single Pt atom adsorbed at a close-packed step of Ir(100) | r2SCAN+rVV10 | distance to the nearest Ir atom (at the step's foot) 2.60 Å | Bader charge (at the step's foot) -0.17 e | magnitude of its Hirshfeld spin moment (at the step's foot) 0.00 μB